Task: estimate the r2SCAN+SOC result for Ir substituting for Rh in CaNRh (#131) (1 out of 8).
Answer: near-Fermi-level density of states (DOS, window half-width ≈ 0.4 eV) 0.377 states/eV per atom